Computed values

With r2SCAN+rVV10, we obtain for neutral antisite P on the As sublattice (site 2 of 3) in ordered GaP₀.₃₇₅As₀.₆₂₅ (space group P2) (supercell size: 32 atoms) a calculated max. energy gap near E_F of 1.458 eV and a calculated occupied-unoccupied gap of 1.458 eV. With r2SCAN, we obtain for ordered Zr₀.₅Ti₀.₅As (space group P3̄m1) an enthalpy of formation of -1.20 eV atom⁻¹. Calculations on a neutral Zn vacancy (site 2 of 4) in Mg₃Zn₈Sn (space group P3m1) (supercell size: 36 atoms, reference: pure elements) with PET-OMat-S (machine-learned potential) yield a defect formation enthalpy ΔH_f of 0.22 eV. Calculations on the (001) surface of LaFeSi2 (space group Cmcm) (4.0 Å film) with r2SCAN yield a magnetization M of 0.54 μB/atom.